Simulation summary

| Crystal | Space group | System | Method | Lowest optical phonon at the zone centre (negative if imaginary) [cm⁻¹] |
|---|---|---|---|---|
| InGaN2 | R-3m | - | r2SCAN+D3(BJ) | 131.7 |
| GeNiSi | F-43m | - | DFT-PBE | 199.5 |
| In3SbP2 | I-4m2, #119 | (110) biaxial strain, ε∥ = -1.5%, ε⊥ = 0 | DFT-PBE | 37.88 |
| magnesium indium aluminum oxide MgInAlO4 | R3m, #160 | - | DFT-PBEsol | 118.1 |